Computed values

rock-salt scandium monoselenide (100) surface | DFT (r2SCAN) | E_vac − EF 3.1 eV
monoclinic Cs6RbAs (No. 15) | DFT (r2SCAN) | average volume per atom 100 Å3/atom
tetragonal Ba2PdGa7 (No. 99), spin-orbit: if heavy | phonons alone in r2SCAN, at 300 K | r2SCAN electron-phonon resistivity at 300 K, SOC-corrected where applicable 30.30 micro-ohm cm | r2SCAN electron mean free path at 300 K, including any spin-orbit correction 6.6 nm
LuCuAsO (P4/nmm) | DFT (r2SCAN) | D_calc 8.69 g/cc | decomposition energy ΔEd (compound minus competing phases) 49 meV atom⁻¹ | cohesive energy 5.33 eV atom⁻¹ | D(EF) 0.35 per eV per atom
rhombohedral InCrF6 (No. 148) | hybrid DFT (HSE06) (remark: the magnetic order is undecided) | total magnetic moment per atom 0.4 Bohr magnetons per atom
tetragonal Mg3Hg2Se5 (No. 119) | r2SCAN, of the electrons alone, at long wavelengths | optical birefringence 0.176 | refractive index 2.519
GeTe2 (I-42d) | DFT (r2SCAN) | total magnetic moment per atom 0.0 Bohr magnetons per atom
orthorhombic SrSn2O3 (No. 54) | hybrid DFT (HSE06) | calculated direct gap Eg^dir 3.00 eV
trigonal Ca3Al4Si6 (No. 164) | DFT (r2SCAN) | total magnetic moment per atom 0.0 Bohr magnetons per atom
orthorhombic barium yttrium oxide (BaY2O4) (No. 62) | DD-RSH-CAM with spin-orbit coupling | calculated DD-RSH-CAM minimum direct gap minus fundamental gap 0.00 eV
cubic Cr4SnS8 (No. 216) | r2SCAN+U | D_calc 3.69 g/cc | decomposition energy ΔEd (compound minus competing phases) 12 meV atom⁻¹ | D(EF) 0.02 per eV per atom
SrSc2O4 (Pnma) | DD-RSH-CAM with spin-orbit coupling | calculated DD-RSH-CAM minimum direct gap minus fundamental gap 0.00 eV